{"formula": "amorphous indium zinc oxide with an atomic In:Zn ratio of 2:1", "case": "O atom (bonded to 2 In and 2 Zn; 2.96 Å from the defect) at interstitial H (charge -1; as H on metal; nearest metals In at 1.9 Å, In at 2.0 Å, In at 2.2 Å, In at 3.0 Å and Zn at 3.3 Å)", "xc": "LAK on r²SCAN geometries", "remark": "such values missed their lab check; a learned potential made the glass; usually not the lowest form at this charge; includes a lasting rearrangement of the glass", "quadrupole coupling C_Q of ¹⁷O [MHz]": -2.23}
{"formula": "amorphous oxide with a metal composition of In:Ga:Zn = 2:3:1", "case": "O atom (bonded to 1 In and 2 Ga at 1.86 to 2.11 Å), defect-free, quenched sample 3", "xc": "HSE06 on r²SCAN geometries", "remark": "such values missed their lab check; a learned potential made the glass", "quadrupole coupling C_Q of ¹⁷O [MHz]": 6.13}
{"formula": "amorphous indium gallium oxide with an atomic In:Ga ratio of 1:5", "case": "O atom (bonded to 1 In and 2 Ga at 1.85 to 2.04 Å), defect-free, quenched sample 5", "xc": "HSE06 on r²SCAN geometries", "remark": "such values missed their lab check; a learned potential made the glass", "quadrupole coupling C_Q of ¹⁷O [MHz]": 6.12}
{"formula": "amorphous oxide with a metal composition of In:Ga:Zn = 1:3:6", "case": "O atom (bonded to 2 Ga and 1 Zn; 2.40 Å from the defect) at an O vacancy holding one H (charge +1; as H on metal; the missing O was bonded to 1 Ga and 3 Zn; nearest metals Ga at 1.7 Å, Zn at 2.0 Å, Zn at 2.1 Å, Zn at 2.6 Å and Zn at 3.4 Å)", "xc": "DFT-r2SCAN", "remark": "such values missed their lab check; a learned potential made the glass", "quadrupole coupling C_Q of ¹⁷O [MHz]": 4.59, "field-gradient asymmetry η": 0.79}
{"formula": "amorphous oxide with a metal composition of In:Ga:Zn = 1:4:1", "case": "O atom (bonded to 2 In, 1 Ga and 1 Zn; 3.37 Å from the defect) at an O vacancy holding one H (charge -1; as H on metal; the missing O was bonded to 2 Ga and 1 Zn; nearest metals Ga at 1.5 Å, Ga at 1.5 Å, Zn at 2.1 Å, Zn at 3.5 Å and Zn at 3.6 Å)", "xc": "DFT-r2SCAN", "remark": "such values missed their lab check; a learned potential made the glass; metals trap two of the electrons, and in HSE06 such forms are almost never as stable as charge +1", "quadrupole coupling C_Q of ¹⁷O [MHz]": 3.08, "field-gradient asymmetry η": 0.69}
{"formula": "amorphous oxide with a metal composition of In:Ga:Zn = 5:1:3", "case": "O atom (bonded to 3 In; to 4 In without the defect; 3.01 Å from the defect) at an O vacancy (charge +2; the missing O was bonded to 2 In and 2 Zn; nearest metals Zn at 2.4 Å, In at 2.6 Å, Zn at 2.6 Å, In at 2.7 Å and In at 3.3 Å)", "xc": "LAK on r²SCAN geometries", "remark": "such values missed their lab check; a learned potential made the glass; includes a lasting rearrangement of the glass", "quadrupole coupling C_Q of ¹⁷O [MHz]": 4.56}
{"formula": "amorphous oxide with a metal composition of In:Ga:Zn = 3:1:1", "case": "O atom (bonded to 2 In and 2 Zn; to 2 In and 1 Zn without the defect; 3.25 Å from the defect) at an O vacancy with one H 3.6 Å away (charge -1; as H on metal; the missing O was bonded to 2 In and 1 Zn; the metals nearest to the vacant site are In at 1.6 Å, In at 2.1 Å, In at 2.2 Å, Zn at 2.6 Å and Zn at 3.1 Å)", "xc": "DFT-r2SCAN", "remark": "such values missed their lab check; a learned potential made the glass; it may ionize in a larger cell; metals trap two of the electrons, and in HSE06 such forms are almost never as stable as charge +1", "quadrupole coupling C_Q of ¹⁷O [MHz]": 2.22, "field-gradient asymmetry η": 0.35}
{"formula": "amorphous indium gallium oxide with an atomic In:Ga ratio of 2:1", "case": "O atom (bonded to 2 In and 1 Ga at 1.86 to 2.21 Å), defect-free, quenched sample 5", "xc": "DFT-r2SCAN", "remark": "such values missed their lab check; a learned potential made the glass; the sign means little, as η is near 1", "quadrupole coupling C_Q of ¹⁷O [MHz]": 5.33, "field-gradient asymmetry η": 0.90}
{"formula": "amorphous indium zinc oxide with an atomic In:Zn ratio of 1:2", "case": "O atom (bonded to 3 In and 1 Zn at 2.04 to 2.29 Å), defect-free, quenched sample 3", "xc": "HSE06 on r²SCAN geometries", "remark": "such values missed their lab check; a learned potential made the glass", "quadrupole coupling C_Q of ¹⁷O [MHz]": 2.80}
{"formula": "amorphous Ga2O3", "case": "O atom (bonded to 3 Ga; 3.63 Å from the defect) at interstitial H (charge -1; as a hydroxyl; nearest metals Ga at 2.4 Å, Ga at 2.6 Å, Ga at 2.8 Å, Ga at 2.8 Å and Ga at 2.9 Å)", "xc": "HSE06 on r²SCAN geometries", "remark": "such values missed their lab check; a learned potential made the glass; metals trap two of the electrons", "quadrupole coupling C_Q of ¹⁷O [MHz]": 5.83}
{"formula": "amorphous oxide with a metal composition of In:Ga:Zn = 4:1:1", "case": "O atom (bonded to 4 In; 3.39 Å from the defect) at an O vacancy with one H 4.0 Å away (charge -1; as H on metal; the missing O was bonded to 4 In; the metals nearest to the vacant site are In at 1.7 Å, In at 1.9 Å, In at 2.0 Å, Zn at 3.7 Å and Ga at 3.8 Å)", "xc": "DFT-r2SCAN", "remark": "such values missed their lab check; a learned potential made the glass; metals trap two of the electrons, and in HSE06 such forms are almost never as stable as charge +1", "quadrupole coupling C_Q of ¹⁷O [MHz]": -2.61, "field-gradient asymmetry η": 0.68}
{"formula": "amorphous indium zinc oxide with an atomic In:Zn ratio of 1:5", "case": "O atom (bonded to 1 In and 3 Zn; 3.76 Å from the defect) at interstitial H (charge -1; as a hydroxyl; nearest metals Zn at 2.4 Å, Zn at 2.4 Å, Zn at 2.5 Å, Zn at 2.6 Å and Zn at 2.6 Å)", "xc": "LAK on r²SCAN geometries", "remark": "such values missed their lab check; a learned potential made the glass; it may ionize in a larger cell; metals trap two of the electrons, and in HSE06 such forms are almost never as stable as charge +1; includes a lasting rearrangement of the glass", "quadrupole coupling C_Q of ¹⁷O [MHz]": -2.80}